Computed values

HgCdTe2 (space group I-42d); r²SCAN; ρ 6.67 g cm⁻³; E_hull (compound itself excluded from the hull) 5 meV atom⁻¹; cohesive energy per atom 1.90 eV atom⁻¹
tetragonal U₂Pt₂In (space group P4/mbm, no. 127); r²SCAN; ρ 14.41 g cm⁻³; E_hull (compound itself excluded from the hull) -15 meV atom⁻¹; cohesive energy per atom 5.74 eV atom⁻¹; Fermi-level density of states 1.02 per eV per atom
cubic MgS (space group F-43m, no. 216); r2SCAN+rVV10; ρ 2.08 g cm⁻³; E_hull (compound itself excluded from the hull) 58 meV atom⁻¹; cohesive energy per atom 4.09 eV atom⁻¹ [experimental value: MgS (Fm-3m): cohesive energy = 4 eV per atom (from formation heats); MgS (cubic, Fm-3m): density = 2.68 g/cm³ (298 K)]
orthorhombic Ca₆Ir₂In (space group Immm, no. 71); r²SCAN; ρ 4.83 g cm⁻³; E_hull (compound itself excluded from the hull) 23 meV atom⁻¹; cohesive energy per atom 3.63 eV atom⁻¹
cubic Fe₃Si (space group Fm-3m, no. 225); r²SCAN; ρ 7.34 g cm⁻³; E_hull (compound itself excluded from the hull) 15 meV atom⁻¹; cohesive energy per atom 4.87 eV atom⁻¹; Fermi-level density of states 0.69 per eV per atom [experimental value: density = 7.25 g/cm³ (D0_3, from lattice parameters)]
tetragonal SrBeSbH (space group P4/nmm, no. 129); r2SCAN+rVV10; ρ 4.68 g cm⁻³; E_hull (compound itself excluded from the hull) 173 meV atom⁻¹; cohesive energy per atom 3.31 eV atom⁻¹
monoclinic Ta₂Se₂S (space group P2₁/m, no. 11); r²SCAN; ρ 9.38 g cm⁻³; E_hull (compound itself excluded from the hull) 18 meV atom⁻¹; cohesive energy per atom 5.75 eV atom⁻¹; Fermi-level density of states 0.34 per eV per atom
ZrWMoO8 (space group P3m1); r2SCAN+D4; ρ 4.67 g cm⁻³; E_hull (compound itself excluded from the hull) 40 meV atom⁻¹
CaCl2-type CaBr₂ (space group Pnnm, no. 58); r2SCAN+rVV10; ρ 3.45 g cm⁻³; E_hull (compound itself excluded from the hull) 6 meV atom⁻¹; cohesive energy per atom 4.02 eV atom⁻¹ [experimental value: density = 3.38 g/cm³ (298 K), cohesive energy = 259.9 kcal/mol]
tetragonal MnCo₃Ga₂ (space group P4/nmm, no. 129); r²SCAN; ρ 8.86 g cm⁻³; E_hull (compound itself excluded from the hull) 0 meV atom⁻¹; cohesive energy per atom 4.07 eV atom⁻¹; Fermi-level density of states 0.41 per eV per atom
orthorhombic SrPdGa₂ (space group Cmcm, no. 63); r²SCAN; ρ 6.36 g cm⁻³; E_hull (compound itself excluded from the hull) 41 meV atom⁻¹; cohesive energy per atom 3.56 eV atom⁻¹; Fermi-level density of states 0.45 per eV per atom
tetragonal Ba₂SrTi₂O₇ (space group I4/mmm, no. 139); r2SCAN+rVV10; ρ 5.75 g cm⁻³; E_hull (compound itself excluded from the hull) 7 meV atom⁻¹; cohesive energy per atom 6.44 eV atom⁻¹
orthorhombic Mg₅₆Si₇N₄₈Te (space group F222, no. 22); r²SCAN; ρ 3.05 g cm⁻³; E_hull (compound itself excluded from the hull) 139 meV atom⁻¹; cohesive energy per atom 4.10 eV atom⁻¹
cubic Ta₂₄W₇Ge (space group Fm-3m, no. 225); r²SCAN; ρ 17.07 g cm⁻³; E_hull (compound itself excluded from the hull) 54 meV atom⁻¹; cohesive energy per atom 7.87 eV atom⁻¹; Fermi-level density of states 0.84 per eV per atom
tetragonal AgCu₇In₈Te₁₆ (space group I-4, no. 82); HSEsol; ρ 6.11 g cm⁻³; E_hull (compound itself excluded from the hull) 2 meV atom⁻¹
hexagonal MnSn (space group P6/mmm, no. 191); r²SCAN; ρ 7.18 g cm⁻³; E_hull (compound itself excluded from the hull) 10 meV atom⁻¹; cohesive energy per atom 3.29 eV atom⁻¹; Fermi-level density of states 0.41 per eV per atom
maricite NaFePO₄; r2SCAN+rVV10; ρ 3.79 g cm⁻³; E_hull (compound itself excluded from the hull) 15 meV atom⁻¹; cohesive energy per atom 5.21 eV atom⁻¹ [experimental value: density = 3.66 g/cm³ (maricite)]
CsCl-type FeSi; r²SCAN; ρ 6.87 g cm⁻³; E_hull (compound itself excluded from the hull) 7 meV atom⁻¹; cohesive energy per atom 4.94 eV atom⁻¹; Fermi-level density of states 0.13 per eV per atom [experimental value: FeSi (cubic, P213): density = 6.09 g/cm³]
tetragonal Cd₂GeS₄ (space group I-4, no. 82); r²SCAN; ρ 4.22 g cm⁻³; E_hull (compound itself excluded from the hull) 13 meV atom⁻¹; cohesive energy per atom 3.16 eV atom⁻¹
CuAl2-type Ta₂Ni; r2SCAN+rVV10; ρ 15.19 g cm⁻³; E_hull (compound itself excluded from the hull) -58 meV atom⁻¹; cohesive energy per atom 7.45 eV atom⁻¹; Fermi-level density of states 0.84 per eV per atom
monoclinic MoCrC (space group P2₁/c, no. 14); PBEsol; ρ 8.11 g cm⁻³; E_hull (compound itself excluded from the hull) 47 meV atom⁻¹; Fermi-level density of states 0.74 per eV per atom
Zr3TiAs4 (space group Pm-3m); r²SCAN; ρ 6.49 g cm⁻³; E_hull (compound itself excluded from the hull) 84 meV atom⁻¹; cohesive energy per atom 5.33 eV atom⁻¹; Fermi-level density of states 0.52 per eV per atom
Ba(BF4)F (space group Pmn21); r²SCAN; ρ 4.25 g cm⁻³; E_hull (compound itself excluded from the hull) -5 meV atom⁻¹; cohesive energy per atom 5.46 eV atom⁻¹
tetragonal SrPd₂Zn₂ (space group I4/mmm, no. 139); r2SCAN+rVV10; ρ 7.39 g cm⁻³; E_hull (compound itself excluded from the hull) 21 meV atom⁻¹; cohesive energy per atom 3.41 eV atom⁻¹; Fermi-level density of states 0.33 per eV per atom
rhombohedral La₆IrO₁₂ (space group R-3, no. 148); r²SCAN; ρ 6.64 g cm⁻³; E_hull (compound itself excluded from the hull) -12 meV atom⁻¹; cohesive energy per atom 6.54 eV atom⁻¹
rhombohedral perovskite KNbO₃; r²SCAN; ρ 4.60 g cm⁻³; E_hull (compound itself excluded from the hull) -65 meV atom⁻¹; cohesive energy per atom 5.92 eV atom⁻¹ [experimental value: KNbO3 (perovskite type): density = 4.62 g/cm³ (X-ray cell volume)]
tetragonal K₃Mg₂Cl₇ (space group I4/mmm, no. 139); r2SCAN+rVV10; ρ 2.25 g cm⁻³; E_hull (compound itself excluded from the hull) 16 meV atom⁻¹; cohesive energy per atom 3.58 eV atom⁻¹
monoclinic PbDy₂Te₄ (space group P2/m, no. 10); r2SCAN+rVV10; ρ 7.05 g cm⁻³; E_hull (compound itself excluded from the hull) 36 meV atom⁻¹
tetragonal NiRh₂O₄; r²SCAN; ρ 7.19 g cm⁻³; cohesive energy per atom 4.73 eV atom⁻¹
brownmillerite Sr₂In₂O₅; r²SCAN; ρ 5.73 g cm⁻³; E_hull (compound itself excluded from the hull) 46 meV atom⁻¹; cohesive energy per atom 4.87 eV atom⁻¹
thortveitite-type Cd₂V₂O₇; r²SCAN; ρ 4.71 g cm⁻³; E_hull (compound itself excluded from the hull) -41 meV atom⁻¹; cohesive energy per atom 5.02 eV atom⁻¹
rhombohedral Ca₂Zn₆Al (space group R-3m, no. 166); r2SCAN+rVV10; ρ 5.17 g cm⁻³; E_hull (compound itself excluded from the hull) 29 meV atom⁻¹; cohesive energy per atom 2.29 eV atom⁻¹; Fermi-level density of states 0.33 per eV per atom